{"formula": "vacuum-separated Hf0.5Zr0.5O2 (010) slab containing 6 cation planes and constructed from the non-centrosymmetric orthorhombic structure (space group Pca2_1)", "case": "polar axis c, Hf and Zr in alternate planes, 2×1 cell, bare, doped with 1 Ti for Hf per 53 Å² cell, dopants in the middle layers", "xc": "PBEsol on r2SCAN+rVV10 geometries", "remark": "not checked against measurements", "dissolution energy of rutile TiO2 with displaced host cations forming monoclinic HfO2 [eV per Ti]": 0.061, "abs. change in face-to-face E_vac offset (doped vs. undoped) [eV]": 0.20}
{"formula": "a free-standing (-111) film of 6 cation layers cut from monoclinic (P21/c) ZrO2", "case": "with 2 H2O taken up on each face, doped with 1 Ti for Zr per 44 Å² cell, dopants in the second cation layer", "xc": "LDA on r2SCAN+rVV10 geometries", "remark": "not checked against measurements", "dissolution energy of rutile TiO2 with displaced host cations forming monoclinic ZrO2 [eV per Ti]": 0.371}